First-principles data

* arsenic selenide [P2₁/c, No. 14], freestanding sheet, 2 layers: HSEsol conduction band minimum below the vacuum level 3.87 eV
* (0 1 0) orthorhombic barium chloride surface, 9.3 Å film: rSCAN conduction band minimum below the vacuum level 1.30 eV
* gallium phosphide, neutral Hᵢ, 32-atom cell: PBE maximum host-atom displacement 0.508 angstrom
* Nb-Co compound NbCo₃ [P6₃/mmc, No. 194]: r2SCAN (remark: doubtful: it includes the strain energy of another functional's geometry) formation energy -0.01 eV atom⁻¹; vs experimental value: NbCo3 (phase not stated): formation enthalpy = -14.1 kcal/mol, or -0.153 eV/atom (298 K)